Computed values

| Crystal | Symmetry | Functional | Cell volume per atom [Å³ per atom] |
|---|---|---|---|
| Mn₂CoGe | No. 216 | MS-PBEl | 12.7 |